We ran DFT-r2SCAN on Na2CuF4 in P21/c and found that its average on-site harmonic force constant for sodium is 60 N/m, its average on-site harmonic force constant for copper is 255 N/m and its average on-site harmonic force constant for fluorine is 100 N/m. We ran DFT-r2SCAN on topaz-type Al2GeO4F2 and found that its average on-site harmonic force constant for aluminum is 350 N/m, its average on-site harmonic force constant for germanium is 611 N/m, its average on-site harmonic force constant for oxygen is 323 N/m and its average on-site harmonic force constant for fluorine is 173 N/m. When La3Bi5O12 in I-43m is calculated with DFT-r2SCAN, the average on-site harmonic force constant for lanthanum is 184 N/m, the average on-site harmonic force constant for bismuth is 267 N/m and the average on-site harmonic force constant for oxygen is 146 N/m. We ran DFT-r2SCAN on Na4PbGe2S6 in C2 and found that its average on-site harmonic force constant for sodium is 30 N/m, its average on-site harmonic force constant for lead is 56 N/m, its average on-site harmonic force constant for germanium is 259 N/m and its average on-site harmonic force constant for sulfur is 103 N/m. When Nd2Te3 in Pnma is calculated with r2SCAN+rVV10, the average on-site harmonic force constant for neodymium is 97 N/m and the average on-site harmonic force constant for tellurium is 86 N/m. We ran DFT-r2SCAN on Ba7Ti2Nb4O21 in R-3m and found that its average on-site harmonic force constant for barium is 114 N/m, its average on-site harmonic force constant for titanium is 368 N/m, its average on-site harmonic force constant for niobium is 512 N/m and its average on-site harmonic force constant for oxygen is 181 N/m. When Ca2Cu2ZrS5 in C2/m is calculated with DFT-r2SCAN, the average on-site harmonic force constant for calcium is 61 N/m, the average on-site harmonic force constant for copper is 74 N/m, the average on-site harmonic force constant for zirconium is 138 N/m and the average on-site harmonic force constant for sulfur is 119 N/m. We ran r2SCAN+rVV10 on Ag2CdGeTeSe3 in Cm and found that its average on-site harmonic force constant for silver is 54 N/m, its average on-site harmonic force constant for cadmium is 73 N/m, its average on-site harmonic force constant for germanium is 182 N/m, its average on-site harmonic force constant for tellurium is 114 N/m and its average on-site harmonic force constant for selenium is 120 N/m.